Computed values

We ran PET-OMat-S+D3(BJ) (machine-learned potential) on AlGaS2 in Cm and found that its energy of formation is -0.81 eV per atom.
When Ta10SiGe in C2/m is calculated with rev-vdW-DF2 (remark: doubtful: it includes the strain energy of another functional's geometry), the energy of formation is -0.08 eV per atom.
We ran DFT-r2SCAN on Pt3Si in Pm-3m and found that its energy of formation is -0.31 eV per atom. Measurements on Pt3Si (phase not stated) find a formation enthalpy of -210.9 kJ/mol.
When scandium monosilicide in Pnma is calculated with DFT (LDA), the energy of formation is -0.92 eV per atom.
When ZnCoP2O7 in P1 is calculated with DFT-PBEsol, the energy of formation is -1.85 eV per atom.
We ran DFT-PBEsol on LaYCu2Si2 in P-3m1 and found that its energy of formation is -0.68 eV per atom.
When TiNbRu6 in P4/mmm is calculated with DFT-PBEsol, the energy of formation is -0.15 eV per atom.
When BeSiB in F-43m is calculated with r²SCAN+SOC, the energy of formation is 0.41 eV per atom.
We ran DFT-HSE06 on SrIr2As2 in I4/mmm (remark: doubtful: it includes the strain energy of another functional's geometry) and found that its energy of formation is -0.76 eV per atom.
When Cs3Au3P2 in R-3m is calculated with PBEsol+D3, the energy of formation is -0.49 eV per atom.
We ran MACE-MPA-0 (machine-learned potential) on NaLaTiO4 in P4/nmm and found that its energy of formation is -3.14 eV per atom.
We ran DFT-PBEsol on Pb2SnSSe2 in I4mm and found that its energy of formation is -0.51 eV per atom.